Computed values

amorphous Al44Hf24Si21Y11 oxynitride with 30% N was studied in r2SCAN with HSE06's shift (remark: a learned potential made the glass), where its calculated optical band gap (Tauc) equals 4.22 eV and its n (λ = 633 nm) equals 1.964.

Within r2SCAN with HSE06's shift, Si₀.₄₅Al₀.₃₇La₀.₁₈O₁.₇₂₅ glass (remark: a learned potential made the glass) is found to have a calculated optical band gap (Tauc) of 6.36 eV and a n (λ = 633 nm) of 1.661.

Within r2SCAN with HSE06's shift, Ge₅₀In₁₆S₂₁Te₁₃ glass (remark: a learned potential made the glass; this method failed a lab check: Tauc gap, between like materials) is found to have a calculated optical band gap (Tauc) of 0.346 eV.

Within r2SCAN with HSE06's shift, amorphous As38In12Te50 (remark: a learned potential made the glass; this method failed a lab check: Tauc gap, between like materials) is found to have a calculated optical band gap (Tauc) of 0.745 eV.

AlBOxNy glass (Al:B = 52:48, O:N = 76:24) was studied in r2SCAN with HSE06's shift (remark: a learned potential made the glass), where its calculated optical band gap (Tauc) equals 5.42 eV and its n (λ = 633 nm) equals 1.705.

Hf₀.₇Al₀.₁₅Mg₀.₁₅O₁.₇₇₅ glass was studied in r2SCAN with HSE06's shift (remark: a learned potential made the glass), where its calculated optical band gap (Tauc) equals 5.69 eV and its n (λ = 633 nm) equals 1.999.

Al₀.₅₈Si₀.₃₅Ba₀.₀₇O₁.₆₄ glass was studied in r2SCAN with HSE06's shift (remark: a learned potential made the glass), where its calculated optical band gap (Tauc) equals 6.09 eV and its n (λ = 633 nm) equals 1.604.

Within r2SCAN with HSE06's shift, amorphous Ti56Nb36Ge8 oxide (remark: a learned potential made the glass) is found to have a calculated optical band gap (Tauc) of 4.04 eV and a n (λ = 633 nm) of 2.315.

Si₀.₇₄Al₀.₂₆O₁.₈₇ glass was studied in r2SCAN with HSE06's shift (remark: a learned potential made the glass), where its calculated optical band gap (Tauc) equals 6.63 eV and its n (λ = 633 nm) equals 1.497.

Hf₀.₈₃Ba₀.₁₂Ta₀.₀₅O₁.₉₀₅ glass was studied in r2SCAN with HSE06's shift (remark: a learned potential made the glass), where its calculated optical band gap (Tauc) equals 5.30 eV and its n (λ = 633 nm) equals 2.027.

Within r2SCAN with HSE06's shift, Ta₀.₅₅Ti₀.₄₅O₂.₂₇₅ glass (remark: a learned potential made the glass) is found to have a calculated optical band gap (Tauc) of 4.23 eV and a n (λ = 633 nm) of 2.253.

Ta₀.₆₂Al₀.₂₁Nb₀.₁₇O₂.₂₉ glass was studied in r2SCAN with HSE06's shift (remark: a learned potential made the glass), where its calculated optical band gap (Tauc) equals 4.38 eV and its n (λ = 633 nm) equals 2.038.